First-principles data

| Compound | Space group | Case | Theory | Result |
|---|---|---|---|---|
| Y3PdZn3Ge2 | P31m | neutral Zn-on-Ge antisite, 54-atom cell | DFT (PBEsol) | density of electronic states g(E) within roughly 0.4 eV on either side of the Fermi level 0.448 states/eV per atom |
| Au<sub>6</sub>ZrMg | C2/m | - | HSE06 hybrid DFT | density of electronic states g(E) within roughly 0.4 eV on either side of the Fermi level 0.287 states/eV per atom |
| Pt<sub>4</sub>Fe | I4/m | - | r2SCAN+rVV10 | density of electronic states g(E) within roughly 0.4 eV on either side of the Fermi level 0.952 states/eV per atom; spin polarization around the Fermi energy -28.40 %; maximum site-projected spin moment 3.455 μ_B |
| In<sub>4</sub>IrBa | Pmma | - | DFT (PBEsol) | density of electronic states g(E) within roughly 0.4 eV on either side of the Fermi level 0.375 states/eV per atom |
| Zn<sub>3</sub>Y<sub>6</sub>Si<sub>2</sub>Ge | C2/m | - | vdW-DF3-opt1 | density of electronic states g(E) within roughly 0.4 eV on either side of the Fermi level 0.526 states/eV per atom; energy relative to the composition-weighted average of Y<sub>2</sub>ZnSi and Y<sub>2</sub>ZnGe in their P4/mmm forms 0.096 meV/atom |
| Sc<sub>2</sub>CS | R-3m | neutral sulfur vacancy (V<sub>S</sub>), 28 atoms per supercell | HSE06 hybrid DFT | density of electronic states g(E) within roughly 0.4 eV on either side of the Fermi level 0.141 states/eV per atom |
| PdNF | P-1 | - | WC | density of electronic states g(E) within roughly 0.4 eV on either side of the Fermi level 0.311 states/eV per atom |
| NiPt<sub>3</sub>Se<sub>8</sub> | R-3m | - | DFT-LDA | density of electronic states g(E) within roughly 0.4 eV on either side of the Fermi level 0.247 states/eV per atom |
| Ir<sub>2</sub>Ru<sub>3</sub> | P-6m2 | manganese atom occupying an iridium lattice site (Mn<sub>Ir</sub>) (site 2 of 2), dopant: Mn, 8.33% | HSE06 hybrid DFT | density of electronic states g(E) within roughly 0.4 eV on either side of the Fermi level 0.672 states/eV per atom |
| Pt<sub>7</sub>ZnSc<sub>4</sub> | Imm2 | middle pair | r2SCAN meta-GGA | density of electronic states g(E) within roughly 0.4 eV on either side of the Fermi level 0.299 states/eV per atom |
| CoTa<sub>2</sub> | I4/mcm | germanium atom occupying a tantalum lattice site (Ge<sub>Ta</sub>), site fraction 1/16 | r2SCAN meta-GGA | density of electronic states g(E) within roughly 0.4 eV on either side of the Fermi level 0.865 states/eV per atom |
| FeMnGe | P-62m | neutral manganese vacancy (V<sub>Mn</sub>), 27 atoms per supercell | r2SCAN meta-GGA | density of electronic states g(E) within roughly 0.4 eV on either side of the Fermi level 0.545 states/eV per atom; spin polarization around the Fermi energy -56.05 %; net spin magnetic moment per cell 43.03 μ_B; maximum site-projected spin moment 3.352 μ_B |